DFT results

GGA-PBEsol run on InRhIrTi [I-4m2], -1% biaxial strain in the (001) plane finished: volume = 15.2 Å³ per atom